Simulation summary

According to r2SCAN meta-GGA, K2NaCuF6 (Fm-3m) has a density of 3.37 g/cm³, an energy above competing phases of -45 meV/atom and a cohesive energy of 3.80 eV/atom. At the r2SCAN meta-GGA level, CaCN2 (R-3m, #166) shows a density of 2.28 g/cm³. In the lab, it shows a density of 2.29 g/cm³ (given as specific gravity). At the r2SCAN+rVV10 level, La3I (P-6m2, #187) shows a density of 6.09 g/cm³, an energy above competing phases of 61 meV/atom, a cohesive energy of 4.12 eV/atom and a states at Fermi level of 0.61 per eV per atom. According to r2SCAN meta-GGA, Al2UO6 (C2/m) has a density of 6.70 g/cm³, an energy above competing phases of 26 meV/atom and a cohesive energy of 6.55 eV/atom.